Simulation summary

HfAgKSe2S [P21/m, monoclinic] / r²SCAN+rVV10 / b-axis hole effective mass: 0.28 mₑ / hole effective mass along [101]: 1.3 mₑ / effective mass of holes at an angle of 15° to [10−1]: 9.4 mₑ
IrRhPdS4 [Imma, orthorhombic] / r2SCAN / S 3p orbital occupancy per atom: 4.4 / occupied S 3p band center relative to the Fermi level: -4.46 eV
CsCl-type ZnRh / r2SCAN / average volume per atom: 13.3 A^3/atom
Pd12Au3Ge [P4/mmm] / r2SCAN / Pd 4d projected DOS at the Fermi level (states/eV per Pd atom): 1.09 / Au 5d projected DOS at the Fermi level (states/eV per Au atom): 0.18 / Ge 4s projected DOS at the Fermi level (states/eV per Ge atom): 0.14 / Ge 4p projected DOS at the Fermi level (states/eV per Ge atom): 0.27